Computed values

GGA-PBEsol predicts that PtNi7 intermetallic in P-6m2 (+0.5% axial strain in the [11-20] direction) has a density of states within about 0.2 eV of the Fermi level of 1.897 states/eV per atom, a spin polarisation near the Fermi level of -79.57 %, a largest spin moment on one atom of 0.720 μB, an energy relative to the unstrained cell of 0.267 meV/atom and a uniaxial stress, positive in tension of 1.309 GPa.

PBEsol+SOC predicts that CoPd5 intermetallic in R32 (-3% biaxial strain parallel to (0001), zero out-of-plane strain) has a density of states within about 0.2 eV of the Fermi level of 1.287 states/eV per atom, a largest spin moment on one atom of 2.103 μB and a largest orbital moment on one atom, in size of 0.106 μB.

GGA-PBEsol predicts that the magnesium scandium molybdenum oxide Mg2ScMoO6 in C2/m has a density of states within about 0.2 eV of the Fermi level of 0.292 states/eV per atom, a spin polarisation near the Fermi level of 86.60 % and a largest spin moment on one atom of 0.804 μB.

r²SCAN predicts that RhPdO2 in R-3m (-1.6% uniaxial strain along [0001]) has a density of states within about 0.2 eV of the Fermi level of 0.145 states/eV per atom, an energy relative to the unstrained cell of 3.075 meV/atom and a uniaxial stress, positive in tension of -5.096 GPa.

DFT-LDA predicts that the gold boride Au4B in R-3m has a density of states within about 0.2 eV of the Fermi level of 0.331 states/eV per atom.

GGA-PBEsol predicts that SrAlB2O6 in R-3 has a density of states within about 0.2 eV of the Fermi level of 0.962 states/eV per atom.

vdW-DF-cx gives As2Ga5N2P in R3m a density of states within about 0.2 eV of the Fermi level of 0.060 states/eV per atom.

WC gives the strontium tungsten fluoride SrWF6 in Fm-3m a density of states within about 0.2 eV of the Fermi level of 1.952 states/eV per atom, a shear modulus (Hill average) of 17.97 GPa, a Young's modulus (Hill average) of 48.71 GPa, an elastic constant C11 of 149.7 GPa, an elastic constant C12 of 9.28 GPa and an elastic constant C44 of 3.56 GPa.

r²SCAN gives MoGa intermetallic in R-3m a density of states within about 0.2 eV of the Fermi level of 0.573 states/eV per atom, a mean Fermi velocity of 6.155 10⁵ m/s and an energy relative to the I41/amd structure of -40.26 meV/atom.

HSE predicts that CNNb2Zr2 in P3m1 has a density of states within about 0.2 eV of the Fermi level of 0.460 states/eV per atom.

r2SCAN+SOC predicts that SrMnO3 in R-3c (no spin) has a density of states within about 0.2 eV of the Fermi level of 1.167 states/eV per atom.

r2SCAN+rVV10 predicts that quaternary Heusler CoCrFeGe in F-43m (biaxial ε∥ = -0.8%, (001) plane) has a density of states within about 0.2 eV of the Fermi level of 0.514 states/eV per atom, a mean Fermi velocity of 1.858 10⁵ m/s, a spin polarisation near the Fermi level of 93.68 %, a largest spin moment on one atom of 2.003 μB, an orbital moment of the most magnetic element of -0.012 μB and an energy relative to the unstrained cell of 0.668 meV/atom.

SCAN gives MoPt5 in P-62m a density of states within about 0.2 eV of the Fermi level of 1.146 states/eV per atom.

GGA-PBEsol predicts that the nickel gold carbide Ni3AuC in Pm-3m (same cell size and shape as Ni3AuO) has a density of states within about 0.2 eV of the Fermi level of 0.957 states/eV per atom, a spin polarisation near the Fermi level of 2.65 %, a shear modulus (Hill average) of 60.42 GPa, a Young's modulus (Hill average) of 165.7 GPa, an elastic constant C11 of 342.3 GPa and an elastic constant C12 of 150.5 GPa.

SOGGA predicts that PdAuSn6 in R-3 has a density of states within about 0.2 eV of the Fermi level of 0.415 states/eV per atom.

vdW-DF2 predicts that the hafnium bismuth nitride Hf5Bi2N3 in R-3m has a density of states within about 0.2 eV of the Fermi level of 0.533 states/eV per atom.